Computed values

formula, case, functional, remark, result
the reaction HCHO* → CH2* + O* on Ru(0001) precovered with 1.3 dmpd per nm², "1.59 nm² cell, dmpd: 2,4-dimethylpentadienyl", harmonic transition-state theory on optB88-vdW//rev-vdW-DF2, the same calculation in rev-vdW-DF2 missed its lab check on clean surfaces' barriers; any barrier to entering the layer is left out, "log10 of the reaction probability per collision from the gas (300 °C, if the layer doesn't block it) -0.6"
"*H2O2 → *OOH + *H on PF3*-precovered Rh(111), 3.0 PF3* nm⁻²", simulation cell of 1.01 nm² in the surface plane, harmonic transition-state theory on RPBE//rev-vdW-DF2, "any barrier to entering the layer is left out; only an estimate, as no saddle converged; further bonds break past the saddle", "log10 of the reaction probability per collision from the gas (300 °C, if the layer doesn't block it) -8.4"
the reaction CH3OH* → CH3O* + H* on Mo(110) precovered with 1.8 CH2CHCHCH2 per nm², 1.12 nm² cell, harmonic transition-state theory on rev-vdW-DF2, this method missed its lab check on clean surfaces' barriers; the layer has a lower arrangement that the search missed; any barrier to entering the layer is left out, "log10 of the reaction probability per collision from the gas (300 °C, if the layer doesn't block it) 0.0"
reaction Al(CH3)2Cl* → Al(CH3)2* + Cl* on Al-terminated γ-TiAl(110) precovered with 7.3 Br per nm², simulation cell of 1.37 nm² in the surface plane, harmonic transition-state theory on RPBE//rev-vdW-DF2, "the layer has a lower arrangement that the search missed; the surface itself rearranges; may include a further rebuilding of the surface; any barrier to entering the layer is left out; may be too fast, as any rise to the separated fragments isn't counted", "log10 of the reaction probability per collision from the gas (300 °C, if the layer doesn't block it) -9.2"
elementary step AlH(CH3)2* → AlH(CH3)* + CH3* on IrAl(110) (Al/Ir termination) precovered with 2.9 PF3 per nm², simulation cell of 1.02 nm² in the surface plane, harmonic transition-state theory on r2SCAN+rVV10//rev-vdW-DF2, "the same calculation in rev-vdW-DF2 missed its lab check on clean surfaces' barriers; the layer rearranges into a higher form than its reference, and a lower one may exist", "log10 of the reaction probability per collision from the gas (300 °C, if the layer doesn't block it) 0.0"
the reaction TiCpCl3* → TiCpCl2* + Cl* on Al-terminated Al3Ti(110) precovered with 2.9 CH3CH(CH2)CH3 per nm², 1.4 nm² cell, harmonic transition-state theory on rev-vdW-DF2, "this method missed its lab check on clean surfaces' barriers; the layer rearranges into a higher form than its reference, and a lower one may exist; the search may have missed a lower arrangement of the layer; any barrier to entering the layer is left out; may be too fast, as any rise to the separated fragments isn't counted", "log10 of the reaction probability per collision from the gas (300 °C, if the layer doesn't block it) -2.6"
dissociation of SiH2I2* into SiH2I* and I* on the Si-terminated NbSi2(10-12) surface precovered with 13.7 Si atoms/nm², simulation cell of 1.53 nm² in the surface plane, harmonic transition-state theory on RPBE//rev-vdW-DF2, the layer has a lower arrangement that the search missed, log10 of the reaction probability per collision from the gas (300 °C) -11.1
reaction Pt(CH3)2(CO)2* → Pt(CH3)(CO)2* + CH3* on Si-terminated PtSi(011) (axes b < a < c) precovered with 15.8 Si per nm², simulation cell of 1.58 nm² in the surface plane, harmonic transition-state theory on optB88-vdW//rev-vdW-DF2, "the same calculation in rev-vdW-DF2 missed its lab check on clean surfaces' barriers; the barrier may be too high, as the path starts above the reactants' lowest state; the surface itself rearranges; the search may have missed a lower arrangement of the layer; may be too fast, as any rise to the separated fragments isn't counted", log10 of the reaction probability per collision from the gas (300 °C) -0.5